Crystal, Symmetry, Functional, Result
Hf4ZrC5, R-3m, SevenNet-0 (machine-learned potential), C44 180.8 GPa; Hill-averaged Poisson ratio 0.250
InGa₆As₂Sb₅, R3m, PET-MAD-S 1.6 (machine-learned potential), C44 25.90 GPa; Hill-averaged Poisson ratio 0.257; Vickers hardness H_V from an empirical formula 4.463 GPa